When a sheet of WMoS3Se [Cm] (5 layers) is calculated with r2SCAN+D3(BJ), the cleaving energy is 0.50 J/m^2.
We ran HSE06 on Ni<sub>Cr</sub> in CrN<sub>3</sub>TiW [P3m1] (1 in every 4 substituted) (remark: doubtful: the result may owe much to the strain of another method's geometry) and found that its M<sub>tot</sub> per cell is 8.157 μ_B and its max. atomic spin moment m<sub>s</sub> is 2.652 μ_B.
We ran HSE06 on the (010) surface of Ti3VC2N2 [C2/m] (4.5 Å film) and found that its vacuum work function is 3.68 eV.
We ran AM05 on neutral V<sub>Mo</sub> (site 1 of 3) in Mo<sub>2</sub>N<sub>3</sub>Ta [P-31m] (36-site supercell, all Δμ = 0 relative to the elemental phases) (remark: doubtful: it includes the strain energy of another functional's geometry) and found that its ΔE<sub>f</sub> is 1.15 eV.
When Sn<sub>Si</sub> in MgPtSi [Pnma] (1 in every 16 substituted) is calculated with r2SCAN, the substitution energy is 0.68 eV.
When the (100) facet of Si<sub>2</sub>TaZr<sub>2</sub> [P4/mbm] (film 10.2 angstroms in thickness) is calculated with PBEsol, the vacuum work function is 3.82 eV.
When Al<sub>Ga</sub> in β-silver gallium oxide (1 in every 8 substituted) is calculated with PBEsol, the substitution energy is -2.81 eV.
When Mn<sub>Mg</sub> (site 1 of 3) in wadsleyite (magnesium orthosilicate) (1 in every 8 substituted) is calculated with HSE06, the cell parameter a is 5.741 Å, the lattice constant b is 11.47 Å, the cell parameter along the c axis is 8.306 Å, the average distance from the impurity site to the 6 nearest atoms is 2.136 Å and the change in cell volume per atom is 1.669 %.
We ran r2SCAN on ScCo2 [P63/mmc] and found that its computed band gap is 0.00 eV. When ScCo2 (MgCu2 type, Fd-3m) is measured, the band gap is 0 eV (a metal, no gap).
When the (010) surface of CoCuInBi [Pmc21] (5.5 Å film) is calculated with HSE06, the total magnetic moment per atom is 0.44 Bohr magnetons per atom.
We ran r2SCAN on Pd<sub>Au</sub> in Au<sub>6</sub>Ba<sub>2</sub>MgSi [R-3m] (1 in every 18 substituted) and found that its average DOS within approximately ±0.4 eV of the Fermi level is 0.392 states/eV per atom.
When the (100) facet of GaIn<sub>5</sub>P<sub>6</sub> [C2] (film 6.2 angstroms in thickness) is calculated with LDA (remark: doubtful: the result may owe much to the strain of another method's geometry), the computed lowest direct bandgap is 0.733 eV.